Calculated properties

Task: estimate the SCAN result for cubic TeZn (F4̄3m) (+2.25% (001) biaxial strain).
Answer: theoretical E_g 1.45 eV
Measurements on unstrained TeZn (cubic, F-43m) find a band gap of 2.26 eV (300 K).

Task: estimate the DFT-LDA result for monoclinic O₅SbTa (P2/m).
Answer: theoretical E_g 0.82 eV

Task: estimate the DFT (PBEsol) result for MgCdZn2O4 (Amm2) (-1.6% uniaxial strain along [010]).
Answer: theoretical E_g 0.69 eV

Task: estimate the DFT (PBEsol) result for tetragonal FNb₄O₅Rb (P4/mmm).
Answer: theoretical E_g 0.00 eV

Task: estimate the PBE0@PBE result for a sheet of GePH6F.
Answer: theoretical E_g 6.60 eV

Task: estimate the DFT (PBEsol) result for orthorhombic As₆Ca₅Ga₂ (Pbam) (-2.4% (100) biaxial strain).
Answer: theoretical E_g 0.00 eV

Task: estimate the RPBE result for Ga4Al4P3As5 (Pm).
Answer: theoretical E_g 1.29 eV

Task: estimate the revPBE result for orthorhombic B₄CoFe₃ (Imm2) (+0.5% [100] uniaxial strain).
Answer: theoretical E_g 0.00 eV

Q: What does DFT-LDA give for monoclinic O₁₀Ta₃V (Pm) (under 3 GPa)?
A: The theoretical E_g is 1.18 eV.

Task: estimate the r²SCAN+rVV10+SOC result for trigonal NbS₃SeW (P3m1).
Answer: theoretical E_g 0.00 eV

Task: estimate the WC result for monoclinic N₈Si₃Zr₃ (Pm).
Answer: theoretical E_g 1.85 eV

Q: What does GW (G0W0 from PBE) give for NbO2F (P4/mmm)?
A: The theoretical E_g is 2.22 eV.
Measurements on NbO2F (ReO3 type, Pm-3m) find an optical gap of 3.1 eV (diffuse reflectance).

Q: What does revTPSS give for tetragonal N₃Ru₂Zr (I4/mmm)?
A: The theoretical E_g is 0.00 eV.

Task: estimate the HSE06@PBE result for rock-salt ClRb (Fm3̄m) (at the lattice parameters of KCl).
Answer: theoretical E_g 6.59 eV
In experiments on unstrained ClRb (rock salt, Fm-3m), the band gap is 8.5 eV (mostly low-temperature values).

Task: estimate the DFT (PBE) result for CsScHf2O6 (Amm2).
Answer: theoretical E_g 3.44 eV

Q: What does r2SCAN meta-GGA give for a sheet of Nb2CO2 (-1% biaxial strain in its plane)?
A: The theoretical E_g is 0.00 eV.